DFT results

r2SCAN+rVV10 run on Pb2In2Sb2Te3 (R-3m) finished: formation enthalpy = -0.29 eV atom⁻¹
r2SCAN+rVV10 run on SiP2 (Pnnm) finished: formation enthalpy = -0.14 eV atom⁻¹